Compound & Symmetry & Theory & Result \\
\hline
LiHf2VF11 & C2/m & r2SCAN+U & highest spin moment in any atom-centred sphere 2.26 μ_B \\
C4H8CdO6 & P21/c & r2SCAN+rVV10 & electron m* at 3° relative to the a–b plane normal 0.73 m0; effective mass of electrons at an angle of 3° to the crystallographic a axis 0.97 m0; electron effective mass along b 1.3 m0 \\
CsGeORbSSe & C2/m & HSE06 hybrid DFT & calculated bandgap 3.68 eV \\
Cl8Mn2SbTl & C2/m & r2SCAN+U+rVV10 & hole effective mass at 6° from the a* axis 1.1 m0; valence-band hole effective mass at an angle of 6° to c 3.8 m0; hole effective mass along b 4.3 m0 \\
Ir7Nb5 & Pmm2 & r2SCAN meta-GGA & real part of the dielectric function at 633 nm 0.16; imaginary permittivity ε″ at 633 nm 29 \\
BiCaRb & P4/nmm & HSE06 hybrid DFT & calculated smallest direct gap 1.63 eV; calculated SOC-corrected band gap 1.13 eV; calculated lowest direct bandgap including spin-orbit interaction 1.18 eV \\
I6O18TiTl2 & R-3 & r2SCAN shifted to the HSE06 gap & photon energy at which the direct absorption coefficient reaches 1 μm⁻¹ 3.79 eV; calculated optical absorption onset relative to Eg 0.04 eV; photon energy at which the direct absorption coefficient reaches 10 μm⁻¹ 3.96 eV; linear absorption coefficient (direct transitions, 589 nm) 0.00 per μm; maximum theoretical PV efficiency for a 0.5-micrometer-thick absorber (direct absorption only) 0.3 % \\
BaCuF5 & Imma & r2SCAN meta-GGA & Vzz at the Ba nucleus -6.57 ×10²¹ V/m²; η of the EFG at Ba 0.89; magnitude of e²qQ/h at the Ba site 37.5 MHz; highest ν_NQR(Ba) 21.1 MHz; Vzz at the Cu nucleus 7.66 ×10²¹ V/m²; η of the EFG at Cu 0.01 \\
As2Ge2Zr5 & Cmce & r2SCAN meta-GGA & R(450 nm) 40 %; R(550 nm) 43 %; R(633 nm) 46 %; R(650 nm) 47 % \\
Br6Fr2RbY & Fm-3m & r2SCAN+rVV10 & mean atomic volume 42.0 Å³/atom \\
C9H24Ga2N2 & P2/c & r2SCAN+rVV10 shifted to the HSE06 gap & real part of the refractive index at 589 nm with the electric field 5° off the a axis 1.64; refractive index approximately perpendicular to (001) at a wavelength of 589 nm 1.66; refractive index along the b axis at 589 nm 1.66 \\
F6FeGaIn & C2 & r2SCAN+U & electron effective mass for density of states calculations 0.33 m0; effective density of states at the conduction band edge at 300 K 4.8e+18 cm^-3; energy offset of the next same-spin conduction band 2.12 eV; opposite-spin CB edge relative to the overall CB minimum 0.12 eV; DOS effective mass m*_DOS (holes) 22 m0; NV (300 K) 2.6e+21 cm^-3 \\